Calculated properties

Task: estimate the r2SCAN result for Mg2SnGeO6 [No. 12] (1/1 superlattice).
Answer: average distance from Ge to its 6 nearest neighbors 1.929 Å and average distance from Sn to its 6 nearest neighbors 2.064 Å